With GGA-PBE, we obtain for RbZn₄Sb₃ (space group R3̄m) a formation energy of -0.14 eV/atom. With r²SCAN, we obtain for Rb₂Sr(O₂)₂Ne (space group I4̄2d) a formation energy of -1.35 eV/atom. With r²SCAN, we obtain for UBe (space group Cmcm) a formation energy of 0.17 eV/atom. Calculations on KCoCl₄ (space group C2/c) with r²SCAN yield a formation energy of -1.31 eV/atom.